First-principles data

Crystal & Symmetry & Case & observed & Theory & Remark & Result \\
\hline
Ge4S2SeTe & Cm & at 0.5 GPa & - & DFT-r2SCAN & - & volume 23.4 Å³ per atom \\
SrSnSe$_{2}$ & Cm & - & - & WC & - & computed band gap 0.51 eV \\
Lu3YO & Pm-3m & at 0.5 GPa & - & DFT-r2SCAN & - & volume 22.4 Å³ per atom \\
ordered Sr$_{0.5}$Ca$_{0.5}$N$_{2}$ & C2 & +2% strain applied along the [010] axis & - & DFT-PBEsol & - & density of states within about 0.2 eV of the Fermi level 0.434 states/eV per atom; energy relative to the unstrained cell 1.061 meV/atom; uniaxial stress, positive in tension 1.182 GPa \\
MnFe2Rh & I4/mmm & - & - & DFT-PBEsol & doubtful: the run may have ended in a false, metastable or unconverged electronic or spin state & energy of formation 0.07 eV per atom \\
ordered AlTe$_{0.75}$Se$_{0.25}$At & P1 & - & - & rVV10 & - & highest zone-centre vibration of the computed cell 362.7 cm⁻¹; energy of mixing from AlSeAt and AlTeAt in the C2/m structure 4.826 meV/atom \\
SnSeTe & P-3m1 & -3% biaxial strain in the (0001) plane & - & rVV10 & - & lattice constant a 4.119 Å; lattice constant c 12.07 Å; density 6.092 g/cm³; mean distance to the nearest neighbour 2.935 Å; shortest distance from Se to its first shell of neighbours 2.858 Å; longest distance from Se to its first shell of neighbours 3.525 Å \\
SrZnO2 & P4/mmm & - & - & SevenNet-l3i5 (machine-learned potential) & - & elastic constant C44 35.16 GPa; Poisson's ratio (Hill average) 0.282; longitudinal speed of sound in a polycrystal 5.498 km/s; transverse speed of sound in a polycrystal 3.031 km/s; elastic Debye temperature 415.5 K \\
CsNaIn2Br4 & P2/m & - & - & MACE-MPA-0 (machine-learned potential) & - & shear modulus (Hill average) 5.37 GPa; Young's modulus (Hill average) 14.29 GPa; Poisson's ratio (Hill average) 0.330; longitudinal speed of sound in a polycrystal 2.395 km/s; transverse speed of sound in a polycrystal 1.206 km/s; elastic Debye temperature 118.1 K \\
Au$_{3}$Zn & P4/mmm & - & - & DFT (LDA) & - & density of states within about 0.2 eV of the Fermi level 0.280 states/eV per atom; mean Fermi velocity 11.28 10⁵ m/s; shear modulus (Hill average) 34.91 GPa; Young's modulus (Hill average) 99.15 GPa; elastic constant C11 245.8 GPa; elastic constant C12 181.3 GPa \\
La2PtCu & Amm2 & -3.6% biaxial strain in the (100) plane & - & DFT-r2SCAN & - & lattice constant a 4.773 Å; lattice constant b 3.873 Å; lattice constant c 10.65 Å; density 9.049 g/cm³; mean distance to the nearest neighbour 2.952 Å; shortest distance from Cu to its first shell of neighbours 2.908 Å \\
TaNiGa & F$\bar{4}$3m & ε$_{biax}$ = +2% in the (001) plane, all other strains zero & - & MS-PBEl & - & energy relative to the unstrained cell 14.60 meV/atom; mean in-plane stress, positive in tension 7.416 GPa \\
ordered Mg$_{1.5}$Zn$_{0.5}$TiO$_{4}$ & R$\bar{3}$m & - & - & DD-RSH-CAM+SOC & - & computed band gap 7.59 eV \\
Zr$_{2}$Nb & I4/mmm & fixed Ta$_{2}$Nb cell & - & DFT-r2SCAN & - & mean distance to the nearest neighbour 2.814 Å; mean distance from the Zr site to its 8 nearest neighbours 2.886 Å \\
BeZn$_{3}$At$_{8}$ & C2 & - & - & optB86b-vdW & doubtful: it includes the strain energy of another functional's geometry & energy of mixing from BeAt2 and ZnAt2 in the Ibam structure 4.037 meV/atom \\
rock-salt GaP & - & - & GaP (cubic, F-43m): bulk modulus 89 GPa & DFT-PBEsol & - & bulk modulus 100 GPa \\